DFT (PBE) predicts that the (100) surface plane of Lu₂Ru (space group I4/mcm, no. 140) has a WF of 2.38 eV. DFT (r2SCAN) gives the (202̄1) surface plane of BaAu₂ (space group P6/mmm, no. 191) a WF of 3.24 eV. DFT (r2SCAN) gives the (100) surface plane of AcPdGaSi₂ (space group I4mm, no. 107) a WF of 3.73 eV. DFT (r2SCAN) gives the (201) surface plane of Yb₂Pd₂Cd (space group P4/mbm, no. 127) a WF of 3.33 eV. DFT (r2SCAN) gives the (0001) surface plane of Er₅Pt₄ (space group R3̄m, no. 166) a WF of 2.58 eV. DFT (r2SCAN) gives the (100) surface plane of ScMo₃ (space group Pm3̄n, no. 223) a WF of 3.71 eV. r2SCAN+rVV10 gives the (101) surface plane of GaZrSe (space group Pnma, no. 62) a WF of 3.77 eV. DFT (r2SCAN) gives the (111) surface plane of PrMgGe (space group P4/nmm, no. 129) a WF of 3.74 eV. DFT (PBE) predicts that the (101) surface plane of NaNi₂P₂ (space group I4/mmm, no. 139) (spin-restricted) has a WF of 2.93 eV. DFT (PBE) predicts that the (110) surface plane of La₂AgIn (space group Fm3̄m, no. 225) has a WF of 3.24 eV. DFT (PBE) gives the (110) surface plane of Zr₃Al (space group Pm3̄m, no. 221) a WF of 3.83 eV. r2SCAN+rVV10 gives the (11-3) surface of Sr2ThC6 (space group P-1) a WF of 2.24 eV.